First-principles data

At the r2SCAN+U shifted to the HSE06 gap level, PbMnPuO5 (space group C2/c) shows a RI at 589 nm (vibration direction 57° from a) of 2.60, an index of refraction at 589 nm for light polarized 31° from the c-axis of 3.22 and a nb(589 nm) of 3.42.